Simulation summary

Compound  Theory  d(Al–Cl) at the transition state for the bond being cleaved [Å]  TS imaginary mode frequency with a frozen slab (absolute value) [cm^-1]  q_ads(TS), net Bader charge [e]  Zero-point vibrational energy correction to the forward reaction barrier [eV]
dissociation of adsorbed AlCl2 into AlCl* and Cl* on Al-terminated Al3Ti(110)  rev-vdW-DF2  3.19  72  -1.00  -0.01